Simulation summary

1. wurtzite BeSe: r2SCAN mean atomic volume 17 Å³ per atom
2. LiInO2 [Fd-3m], interstitial H: a hydrogen-like model (on r²SCAN+rVV10's band mass) (remark: a hydrogen-like estimate) deepest defect level from the nearest band edge (HSE06) 0.00 eV, E_C − E_D of interstitial hydrogen (HSE06) 0.00 eV
3. SrFe₂Ge₂ [C2/m, #12]: r2SCAN shear modulus of elasticity 48 GPa, E 116 GPa
4. BiAs₃O₆ [P2₁2₁2, #18]: r²SCAN+rVV10 mass density 5.58 g/cm^3, energy relative to competing phases 80 meV atom⁻¹, cohesive energy E_c 4.15 eV/atom
5. La₂WO₆ [Pmn2₁, #31], Cd at the La position (CdLa): the study of a defect (r²SCAN, against HSE06's band edges) formation energy of the defect with the Fermi level at mid-gap, under growth conditions that favour it 0.30 eV
6. Lu₂O₂Se [P3̄m1, #164]: r2SCAN mass density 9.45 g/cm^3, energy relative to competing phases -75 meV atom⁻¹, cohesive energy E_c 6.72 eV/atom
7. Nb₁₆N₁₇ [I4̄m2, #119]: PBEsol shear modulus of elasticity 219 GPa, E 541 GPa
8. MgZnO₂ [P3m1, #156], Au interstitial defect (Auᵢ): r²SCAN, against HSE06's band edges donor ionization energy 0.45 eV, distance of the deepest charge transition level from the closer band edge 0.45 eV
9. GdTaO4 [C2/c]: r2SCAN (remark: without LO-TO splitting) ω_max(Γ) 820 cm⁻¹
10. YPt₃Cu₆Au₃ [Imm2, #44]: LDA calculated energy band gap 0.0 eV
11. NbCu₂Hg₂ [I4/mmm, #139]: r2SCAN heat of formation 0.2 eV/atom
12. vacancy-ordered double perovskite Cs₂TeI₆, (210) facet: r2SCAN (remark: perhaps lowered by a distortion) γ_surf 0.1 J/m²